Calculated properties

| Compound | System | Method | Remark | d_min(H–Al) at the defect (64-atom host supercell, 1 k-point) [Å] | Mean bond length d_O–Al from the defect O to its 2 nearest Al atoms (64-atom host supercell, 1×1×1 k-mesh) [Å] |
|---|---|---|---|---|---|
| zinc-blende aluminum arsenide | O-H pair (O_{As}–H_{i}), Cs-symmetric defect, net charge 0 | RPBE at r²SCAN's lattice | further local modes may be missing | 1.691 | 1.884 |